First-principles data

Calculations on the gas-phase reaction AlH(CH3)Br → AlH(CH3) + Br with rev-vdW-DF2//PBE0-D3(BJ) (remark: not checked against measurements) yield a reaction enthalpy at 298 K of 421.9 kJ/mol. Calculations on water-solvated Si(OSiH<sub>3</sub>)(CH<sub>3</sub>)<sub>2</sub>-OSiH<sub>3</sub> (unreacted, with the bond to be attacked shown as a dash) with B3LYP-D4/C-PCM yield a Si-O distance (bond to the leaving group) of 1.654 Å. With PBE0-D3(BJ)//ωB97X-D3(BJ), we obtain for the gas-phase dissociative ionization e⁻ + RuCpH(CO) → RuCpH + CO⁺ + 2 e⁻ (remark: not checked against measurements) a thermochemical threshold energy at 0 K of 16.30 eV. Calculations on the Cd impurity on the (111) surface of Ni (space group Fm-3m, #225) (stepped (557) surface, unreconstructed, close-packed {100}-faceted steps, 12.0 Å terraces, Cd spacing 7.3 Å along the step, referenced to substitutional Cd on a mid-terrace top-layer Ni site) with RPBE on rescaled PBEsol geometries (remark: not checked against measurements) yield a site energy (in place of a step-edge Ni atom) of -0.31 eV, a site energy (in place of a top-layer Ni atom at the step's foot) of 0.36 eV, a site energy (attached to the step as an adatom, with the extra Ni atom at the bulk's energy) of -0.38 eV and a site energy (as an adatom on the terrace, with the extra Ni atom at the bulk's energy) of 0.03 eV. Calculations on the first intermediate in the aqueous cleavage of the Hf-O bond of Hf(OH)3-OHf(OH)3 (a cluster model of HfO2) by NH2OH (by its O) (3 further explicit waters, etchant at 1 mol/L, a path on which the metal first binds the new group; at this point: with the bond whole and a new group other than water on the metal) with ωB97M-V/SMD//B3LYP-D4 yield a Hf-O Wiberg bond order (bond to the leaving group) of 0.71, an intrinsic atomic orbital charge on the central Hf of 1.66 e and an intrinsic atomic orbital charge on the leaving O of -0.88 e. With RPBE//rev-vdW-DF2, we obtain for the reaction TiCl4* + Si* → TiCl3* + SiCl* on Si-terminated TiSi(210) (axes b < c < a) (remark: a lower minimum lies just before the saddle) an activation barrier from the separately adsorbed reactants of 0.91 eV. With DFT (r2SCAN), we obtain for polar Pca2₁ Hf<sub>0.5</sub>Zr<sub>0.5</sub>O<sub>2</sub> containing Dy on 18.8% of cation sites together with compensating O-site vacancies on 4.69% of O sites (fully relaxed (zero stress), one Hf<sub>13</sub>Zr<sub>13</sub>Dy<sub>6</sub>O<sub>61</sub> SQS realization, single ferroelectric domain, Voigt axes 1 ∥ long lattice vector and 3 ∥ P counted from fluorite) (remark: not checked against measurements; the polar phase is strongly distorted; a more distorted form of the stress-free polar phase is lower; uncertain, as one strain is very soft; functionals disagree widely) a piezoelectric constant d33 of -0.5 pm/V. With DD-PBE0 on HSE06 geometries, we obtain for Pt on Si's site next to interstitial O in diamond cubic Si (space group Fd-3m) (charge -1, spin 1/2, about Cs symmetry, nucleus: Si with 4 Si at 2.36 to 2.37 Å, 5.92 Å from the atom with the most spin, mean of 2 alike) (remark: sensitive to the k-mesh) a net spin on the atom (in its Voronoi cell) of 0.034 electrons. With optB88-vdW//r2SCAN+rVV10, we obtain for the reaction [C4H9S]* + Mo(cht)(CO)3 → [C4H9S]Mo(cht)(CO)2* + CO (Mo(cht)(CO)3 = tricarbonyl(cycloheptatriene)molybdenum) at a full inhibitor layer of butanethiol (bound by BuSH → C4H9S* + ½ H2; 5.9 per nm²), less one molecule per cell, on pristine Mo(110) (slab cell with a surface area of 1.54 nm²) (remark: not checked against measurements; a structure isn't fully relaxed; from a constrained structure, not a true saddle) a transition-state energy (relative to the separated reactants) of 4.16 eV and an activation barrier (from the adsorbed state) of 5.07 eV. Calculations on C<sub>In</sub> in ZB InP with r2SCAN+rVV10 yield a distance from the C atom to its nearest neighbour, P (charge +1) of 1.99 Å, a displacement of the C atom from the lattice site (charge +1) of 0.04 Å, a distance from the C atom to its nearest neighbour, P (charge 0) of 1.84 Å, a displacement of the C atom from the lattice site (charge 0) of 0.64 Å, a distance from the C atom to its nearest neighbour, P (charge -1) of 1.82 Å and a displacement of the C atom from the lattice site (charge -1) of 0.93 Å. With r2SCAN ΔSCF on r2SCAN+rVV10 geometries, we obtain for a C atom (bonded to 3 H and C) of intact adsorbed EtCOOH on clean (110) surface of RuAl (surface coverage 1.00 nm⁻²) (remark: its lab check passed, but had no case like this) a core-level C 1s binding energy (from the Fermi level, calibrated to one measured line) of 284.63 eV. With rev-vdW-DF2, we obtain for the MnP-type RhSi(011) slab in which one Rh atom 0.5 Å below the Si-terminated surface is replaced by As (c > a > b cell setting, As does not stay on the site when relaxed) (remark: this method missed its lab check on pure metals; metastable, as the impurity lies lower away from the site) a substitution energy (As taken from gaseous AsH3 minus 3/2 H2, Rh returned to solid Rh) of 0.71 eV. With DFT (PBEsol), we obtain for Ru on Al's site at the 1/2⟨110⟩ 60° dislocation in Al (space group Fm-3m) (Burgers vector 1/2⟨110⟩, line along ⟨110⟩, glide plane (111), one defect per 8.5 Å of line) a distance from Ru to its nearest atom (at the core) of 2.62 Å, a Löwdin charge of Ru (at the core) of 0.17 e, a distance of its best site from the core's centre of 2.9 Å and an excess Voronoi volume of its best site in the clean core of -2.3 %. With DFT (LDA), we obtain for monoclinic (P21/c) ZrO2 with Y on 12.5% of the cation sites and compensating vacancies on 3.12% of the O sites, with the dopants filling adjacent cation planes in turn, normal to the polar phase's a axis (no external stress, supercell composition Zr<sub>28</sub>Y<sub>4</sub>O<sub>62</sub>) a shortest edge of the pseudocubic cell of 5.137 Å, a middle edge of the pseudocubic cell of 5.182 Å and a longest edge of the pseudocubic cell of 5.282 Å. With ωB97M-V/SMD//B3LYP-D4, we obtain for the intermediate in the aqueous cleavage of the In-P bond of In(OH)2(H2O)-PH2 (a cluster model of InP) by water (1 further explicit water, in pure water, hydrolysis; at this point: with the bond whole and no new group other than water on the metal) a In-P Wiberg bond order (bond to the leaving group) of 0.43, an intrinsic atomic orbital charge on the central In of 1.49 e and an intrinsic atomic orbital charge on the leaving P of 0.19 e. With DFT (r2SCAN), we obtain for a Zn atom (with a share of the trapped electrons; neighbours O at 1.98, 2.00 and 2.07 Å; nearest metal Ga at 2.35 Å; 5.37 Å from the defect) at an O vacancy holding one H (charge -1; as H on metal; the missing O was bonded to 2 Ga and 1 Zn; nearest metals Zn at 1.6 Å, Ga at 1.8 Å, Zn at 3.0 Å, Ga at 3.2 Å and Zn at 3.3 Å) in a-GaZnO (Ga:Zn = 1:2) (remark: not checked against measurements; a learned potential made the glass; metals trap two of the electrons, and in HSE06 such forms are almost never as stable as charge +1; without the cell's charged background, about 0.2 eV higher per unit of positive charge; with the core hole its sign may differ) an initial-state Zn 1s binding-energy shift (relative to its element's mean in the defect-free film) of 0.55 eV and an initial-state Zn 1s binding-energy shift (relative to the same atom without the defect) of 0.34 eV.